* SrTa2O6 [Pnma], (001) surface plane: r2SCAN meta-GGA (remark: perhaps lowered by a distortion) surface energy 1.0 J/m2
* K12Hg2BiTe5 [R3m]: HSE06 hybrid DFT calculated least direct gap 1.63 eV
* PbHg5Cd12Se6S12 [Cm]: r²SCAN+rVV10 formation energy -0.6 eV/atom
* Sr2Zn3O5 [Immm]: HSE06 hybrid DFT calculated band gap 2.0 eV
* C40 NbSi2 [P6222], temperature: 1600: PET-MAD difference between the largest and the smallest expansion along the cell's axes, from 300 K to 1600 K, in dynamics under a universal potential 1.2 10⁻⁶/K
* Sr9B8O2N12S5 [C2]: HSE06 hybrid DFT calculated least direct gap 1.90 eV
* SrMgB2O5 [C2/c]: r2SCAN meta-GGA formation energy -2.9 eV/atom
* InSbO2F4 [P2/c]: r²SCAN+rVV10 bulk modulus 62 GPa
* BaMg3ZnTe5 [P2_13]: r2SCAN meta-GGA magnetic moment 0.0 μB/atom
* Mg11Ga18S36 [P1]: r2SCAN meta-GGA magnetic moment 0.0 μB/atom
* Li2Ag2Zn2GeSiO8 [P1]: HSE06 hybrid DFT magnetic moment 0.0 μB/atom
* TaNi12In2Te2 [I4mm]: r2SCAN meta-GGA volume 14 Å³/atom